Computed values

When an Y atom occupying a Th lattice site (Y(Th)) in β-thorium tetrachloride is calculated with r2SCAN+rVV10 with HSE06 band edges (remark: further charges may be stable), the acceptor ionization energy (-1/0) is 1.36 eV and the (-1/0) acceptor level below the conduction band is 3.96 eV.

We ran r2SCAN+rVV10 on BiSb₃Te₆(0001) surface in R-3m (terminated by 4 Te, with BiSb₃ beneath) and found that its Te surface-atom displacement along the outward normal, referenced to the slab center is 0.00 Å.

We ran HSE06 on F on O's site next to interstitial H in cubic Sc2O3 in Ia-3 and found that its pair binding energy for F(O)⁺¹ + Hᵢ⁺¹ ⇌ (F(O)-Hᵢ)⁺² (positive means attraction) is -0.17 eV, its pair binding energy for F(O)⁺¹ + Hᵢ⁻¹ ⇌ (F(O)-Hᵢ)⁰ (positive means attraction) is 0.43 eV, its pair binding energy for F(O)⁰ + Hᵢ⁻¹ ⇌ (F(O)-Hᵢ)⁻¹ (positive means attraction) is 0.18 eV and its pair binding energy for F(O)⁻¹ + Hᵢ⁻¹ ⇌ (F(O)-Hᵢ)⁻² (positive means attraction) is -0.04 eV.

We ran HSE06 on Sc on Ga's site next to Sn on Ga's site in wurtzite GaN in P63mc and found that its pair binding energy for EF at the VBM (positive means attraction) is 0.00 eV, its pair binding energy for EF at midgap (positive means attraction) is 0.00 eV, its pair binding energy for EF at the CBM (positive means attraction) is 0.00 eV and its pair binding energy for neutral pair from neutral constituents (positive means attraction) is 0.00 eV.

We ran r2SCAN on La₄N₂Se₂S(20-1) surface in C2/m (terminated by half a plane of S, with La beneath, from the bulk band edges) and found that its CBM depth below vacuum is 3.57 eV.

When a Ta-on-La antisite (Ta(La)) in LaTa₃O₉ in Pnma is calculated with HSE06 (remark: further charges may be stable), the (+1/+2) double donor level above the valence band is 3.27 eV, the (+1/+2) double donor level below the conduction band is 1.03 eV, the (-1/+1) transition level above the valence band is 4.12 eV, the (-1/+1) transition level below the conduction band is 0.17 eV, the (-4/-1) transition level above the valence band is 4.16 eV and the (-4/-1) transition level below the conduction band is 0.13 eV.

When the Ba-N pair (Ba(Hf)–N(O)) in monoclinic hafnium oxide is calculated with r2SCAN (remark: Ba_Hf–N_O(0) has rearranged away from the named sites; the host may rearrange around Ba_Hf–N_O(0)), the metastable (0/+1) donor level above the valence band is 1.14 eV and the metastable acceptor ionization energy (-1/0) is 1.20 eV.

We ran r2SCAN with HSE06 band edges on an interstitial H atom (Hᵢ) in Bi₂SiO₅ (bismuth metasilicate) in Cmc2₁ (at the allowed chemical potentials that minimize its formation energy) and found that its defect formation enthalpy with the Fermi energy at midgap is 0.60 eV.

We ran r2SCAN on a dilute Cu impurity in AlTi₄N₃ MAX phase (remark: it replaces Al) and found that its solution energy E_sol at solute saturation is 0.65 eV and its volume change ΔV is -1.0 Å³ per solute atom.

When the (100) face of SbO(SO₄) in P-1 (O-terminated, with S, O, 2 O and O beneath) is calculated with r2SCAN, the surface energy is 0.35 J m⁻².

We ran r2SCAN on the (100) face of NpP (neptunium monophosphide) in Fm-3m (NpP-terminated, with NpP beneath) and found that its half the trace of the surface stress tensor (tensile positive) is 0.8 N/m.

When a N atom occupying a S lattice site (N(S)) in ZnSc₂S₄ thiospinel (at the allowed chemical potentials that minimize its formation energy) is calculated with r2SCAN with HSE06 band edges, the formation energy in the +1 charge state with the Fermi level at the valence band maximum is 2.34 eV and the formation energy in the -1 charge state with the Fermi level at the valence band maximum is 2.79 eV.